First-principles data

Calculations on NbVIr6 in Fm-3m with PBE yield a bulk modulus B of 319 GPa.
Calculations on tetragonal In2GaAlSb4 in #111 with PBEsol yield a bulk modulus B of 46 GPa.
With PET-MAD-S 1.6 (machine-learned potential), we obtain for TiMoN2 in Imm2 a bulk modulus B of 255 GPa.
Calculations on bcc Ta (at p = 4 GPa) with PBEsol yield a bulk modulus B of 224 GPa. Experimentally, Ta (bcc, Im-3m) at ambient pressure has a bulk modulus of 196.3 GPa (polycrystal, 298 K).